Simulation summary

r²SCAN run on monoclinic La6Ru3Au in P21/m, No. 11, Au-197 Mossbauer data finished: quadrupole splitting (Au) = -0.39 mm/s, field gradient Vzz (Au) = -3.70 ×10²¹ V/m², field gradient's asymmetry (Au) = 0.13
r²SCAN run on CaTiIrO6 in P-31c, 193Ir Mössbauer spectrum finished: quadrupole splitting (Ir) = 0.39 mm/s, field gradient Vzz (Ir) = 2.50 ×10²¹ V/m², field gradient's asymmetry (Ir) = 0.18
r2SCAN+rVV10 run on hexagonal La2Ir2Te in P63/mmc, No. 194, Ir-193 Mossbauer data finished: quadrupole splitting (Ir) = 2.37 mm/s, field gradient Vzz (Ir) = 15.3 ×10²¹ V/m², field gradient's asymmetry (Ir) = 0.00
r²SCAN run on Remeika phase Sm3Ir4Sn13, Ir-193 Mossbauer data finished: quadrupole splitting (Ir) = 0.52 mm/s, field gradient Vzz (Ir) = 3.36 ×10²¹ V/m², field gradient's asymmetry (Ir) = 0.00
r²SCAN run on MgIr in C2/m, 193Ir Mössbauer spectrum finished: quadrupole splitting (Ir) = 1.90 mm/s, field gradient Vzz (Ir) = 11.1 ×10²¹ V/m², field gradient's asymmetry (Ir) = 0.85
r²SCAN run on monoclinic Ti8V2Ir in C2/m, No. 12, Ir-193 Mossbauer data finished: quadrupole splitting (Ir) = 0.39 mm/s, field gradient Vzz (Ir) = 2.56 ×10²¹ V/m², field gradient's asymmetry (Ir) = 0.01
r²SCAN run on orthorhombic Ti3MoAu in Cmcm, No. 63, Au-197 Mossbauer data finished: quadrupole splitting (Au) = -0.16 mm/s, field gradient Vzz (Au) = -1.46 ×10²¹ V/m², field gradient's asymmetry (Au) = 0.40
r2SCAN+rVV10 run on monoclinic AuSnSe4 in C2/m, No. 12, Au-197 Mossbauer data finished: quadrupole splitting (Au) = -1.19 mm/s, field gradient Vzz (Au) = -11.2 ×10²¹ V/m², field gradient's asymmetry (Au) = 0.12
r2SCAN+rVV10 run on Cs3RbAu2As2 in Pm, 197Au Mössbauer spectrum finished: quadrupole splitting (Au) = -5.68 mm/s, field gradient Vzz (Au) = -53.5 ×10²¹ V/m², field gradient's asymmetry (Au) = 0.03
r²SCAN run on orthorhombic La2RhIrSn4 in Amm2, No. 38, Ir-193 Mossbauer data finished: quadrupole splitting (Ir) = -0.23 mm/s, field gradient Vzz (Ir) = -1.42 ×10²¹ V/m², field gradient's asymmetry (Ir) = 0.44
r²SCAN run on PdCu6Au in P4/mmm, 197Au Mössbauer spectrum finished: quadrupole splitting (Au) = -0.18 mm/s, field gradient Vzz (Au) = -1.67 ×10²¹ V/m², field gradient's asymmetry (Au) = 0.00
r2SCAN+rVV10 run on orthorhombic Rb2TlIrCl6 in Pmmn, No. 59, Ir-193 Mossbauer data finished: quadrupole splitting (Ir) = 0.06 mm/s, field gradient Vzz (Ir) = 0.40 ×10²¹ V/m², field gradient's asymmetry (Ir) = 0.05
r²SCAN run on Ba3Ir2Zn7 in I4/mmm, 193Ir Mössbauer spectrum finished: quadrupole splitting (Ir) = 2.25 mm/s, field gradient Vzz (Ir) = 14.6 ×10²¹ V/m², field gradient's asymmetry (Ir) = 0.00
r²SCAN run on cubic Y4IrAg in F-43m, No. 216, Ir-193 Mossbauer data finished: quadrupole splitting (Ir) = 3.88 mm/s, field gradient Vzz (Ir) = 25.2 ×10²¹ V/m², field gradient's asymmetry (Ir) = 0.00
r²SCAN run on tetragonal Au2AgGe in P4/mmm, No. 123, Au-197 Mossbauer data finished: quadrupole splitting (Au) = -1.82 mm/s, field gradient Vzz (Au) = -17.1 ×10²¹ V/m², field gradient's asymmetry (Au) = 0.00
r²SCAN run on Ni3IrGe2 in Pmc21, 193Ir Mössbauer spectrum finished: quadrupole splitting (Ir) = -0.92 mm/s, field gradient Vzz (Ir) = -5.90 ×10²¹ V/m², field gradient's asymmetry (Ir) = 0.30
r²SCAN run on MgPdCuAu in Pmmm, 197Au Mössbauer spectrum finished: quadrupole splitting (Au) = 1.90 mm/s, field gradient Vzz (Au) = 16.4 ×10²¹ V/m², field gradient's asymmetry (Au) = 0.76
r²SCAN run on monoclinic La2IrSn3 in Cm, No. 8, Ir-193 Mossbauer data finished: quadrupole splitting (Ir) = 1.96 mm/s, field gradient Vzz (Ir) = 11.1 ×10²¹ V/m², field gradient's asymmetry (Ir) = 0.97
r²SCAN run on Ca2Mg3Ir2 in C2/m, 193Ir Mössbauer spectrum finished: quadrupole splitting (Ir) = -2.58 mm/s, field gradient Vzz (Ir) = -14.7 ×10²¹ V/m², field gradient's asymmetry (Ir) = 0.94
r²SCAN run on cubic ThMgIr4 in F-43m, No. 216, Ir-193 Mossbauer data finished: quadrupole splitting (Ir) = -3.47 mm/s, field gradient Vzz (Ir) = -22.5 ×10²¹ V/m², field gradient's asymmetry (Ir) = 0.00
r²SCAN run on orthorhombic YIrAl2 in Cmcm, No. 63, Ir-193 Mossbauer data finished: quadrupole splitting (Ir) = -1.17 mm/s, field gradient Vzz (Ir) = -7.08 ×10²¹ V/m², field gradient's asymmetry (Ir) = 0.69
r²SCAN run on trigonal ScAgAu2Al2 in P-3m1, No. 164, Au-197 Mossbauer data finished: quadrupole splitting (Au) = 1.91 mm/s, field gradient Vzz (Au) = 18.0 ×10²¹ V/m², field gradient's asymmetry (Au) = 0.00
r²SCAN run on monoclinic K5IrO6 in C2/m, No. 12, Ir-193 Mossbauer data finished: quadrupole splitting (Ir) = -3.30 mm/s, field gradient Vzz (Ir) = -21.3 ×10²¹ V/m², field gradient's asymmetry (Ir) = 0.17
r²SCAN run on monoclinic Bi2PdAuO6 in P21/c, No. 14, Au-197 Mossbauer data finished: quadrupole splitting (Au) = -1.44 mm/s, field gradient Vzz (Au) = -12.2 ×10²¹ V/m², field gradient's asymmetry (Au) = 0.86
r²SCAN run on Ti2V2Ir in I4/mmm, 193Ir Mössbauer spectrum finished: quadrupole splitting (Ir) = -2.98 mm/s, field gradient Vzz (Ir) = -19.3 ×10²¹ V/m², field gradient's asymmetry (Ir) = 0.08
r²SCAN run on tetragonal Rh3Ir2Pt in P4/mmm, No. 123, Ir-193 Mossbauer data finished: quadrupole splitting (Ir) = 0.02 mm/s
r²SCAN run on monoclinic Ni6Ir2Si in C2/m, No. 12, Ir-193 Mossbauer data finished: quadrupole splitting (Ir) = -1.80 mm/s, field gradient Vzz (Ir) = -11.7 ×10²¹ V/m², field gradient's asymmetry (Ir) = 0.06
r²SCAN run on tetragonal CaPdAuGa2 in P4/nmm, No. 129, Au-197 Mossbauer data finished: quadrupole splitting (Au) = -0.77 mm/s, field gradient Vzz (Au) = -7.30 ×10²¹ V/m², field gradient's asymmetry (Au) = 0.00
r²SCAN run on monoclinic K2IrH2F8 in P21/c, No. 14, Ir-193 Mossbauer data finished: quadrupole splitting (Ir) = -4.88 mm/s, field gradient Vzz (Ir) = -31.6 ×10²¹ V/m², field gradient's asymmetry (Ir) = 0.07
r²SCAN run on orthorhombic Mn2FeIrP2 in Pmc21, No. 26, Ir-193 Mossbauer data finished: quadrupole splitting (Ir) = -0.75 mm/s, field gradient Vzz (Ir) = -4.87 ×10²¹ V/m², field gradient's asymmetry (Ir) = 0.02
r²SCAN run on tetragonal HfZr2Au in P4mm, No. 99, Au-197 Mossbauer data finished: quadrupole splitting (Au) = -2.22 mm/s, field gradient Vzz (Au) = -21.0 ×10²¹ V/m², field gradient's asymmetry (Au) = 0.00
r²SCAN run on hexagonal Y3Mg3IrCuGa in P-6, No. 174, Ir-193 Mossbauer data finished: quadrupole splitting (Ir) = 4.40 mm/s, field gradient Vzz (Ir) = 28.6 ×10²¹ V/m², field gradient's asymmetry (Ir) = 0.00